First-principles data

## H-terminated Si(001)-(2×1), reaction SnCl4(g) + H* → SnCl3* + HCl(g) (exchange with a surface group; the two bonds swap partners) at a surface Si atom, 2.36 nm² cell
r2SCAN+rVV10 results
remark: not checked against measurements
adsorption energy before reaction (negative if bound): -0.38 eV

## amorphous SiO2 surface bearing 4.1 OH per square nanometer, etch step (*O)2Si(OH)2 + H2O(g) → (*O)Si(OH)3 + *OH (H2O breaking the Si-O back bond, with a neighbouring group of the surface as the proton's relay; once the site has reacted with 1 H2O), at the Si that starts bonded to O at 1.61, O at 1.63, O at 1.63 and O at 1.63 Å, whose 1.63 Å bond breaks, 1.45 nm² cell
RPBE//r2SCAN+rVV10 results
remark: not checked against measurements; one patch of a glass that a learned potential made; one site of one small amorphous model; the surface is metastable, as it has a lower form
reactant adsorption energy (negative if bound): -0.28 eV
product energy relative to the separated reactants: -0.06 eV

## clean Si(001) 2×1, reaction C2H2(g) → C2H2* (addition to dangling bonds; one C atom bonds to each site) at neighbouring atoms of two dimers in one row (bare Ge and bare Ge), 2.36 nm² cell
rev-vdW-DF2//r2SCAN+rVV10 results
remark: not checked against measurements
adsorption energy before reaction (negative if bound): -0.48 eV

## bare α-Al2O3(0001), reaction CCTBA → CO* + C11H10Co2O5* (dissociative adsorption), 1.37 nm² cell
RPBE//r2SCAN+rVV10 results
remark: not checked against measurements; a more strongly bound state lies off this path
adsorption energy before reaction (negative if bound): 0.05 eV

## otherwise H-terminated 4H-SiC(0001), reaction SiH2Cl2(g) → SiH2Cl* + Cl* (dissociative adsorption) at two neighbouring top atoms (bare Si and bare Si), 0.98 nm² cell
rev-vdW-DF2//r2SCAN+rVV10 results
remark: not checked against measurements; its electronic state is in doubt
adsorption energy before reaction (negative if bound): -0.31 eV
reaction energy from separated reactants to product: -3.04 eV

## clean Ge(001) 2×1, reaction GeH4(g) → GeH3* + H* (dissociative adsorption) at neighbouring atoms of two dimers in one row (bare Ge and bare Ge), 2.56 nm² cell
HSE06-D3(BJ)//r2SCAN+rVV10 results
remark: not checked against measurements
adsorption energy before reaction (negative if bound): -0.50 eV
reaction energy from separated reactants to product: -1.49 eV

## amorphous HfO2 with 6.7×10¹⁴ F atoms/cm², ligand transfer F* + HI → I* + HF, which hands I to a top Hf atom (originally bonded to 5 F and 1 O), 1.19 nm² cell
r2SCAN+rVV10 results
remark: not checked against measurements; one patch of a glass that a learned potential made; the surface is metastable, as it has a lower form
adsorption energy before reaction (negative if bound): -0.61 eV
ΔE_rxn (separated reactants → separated products): 0.29 eV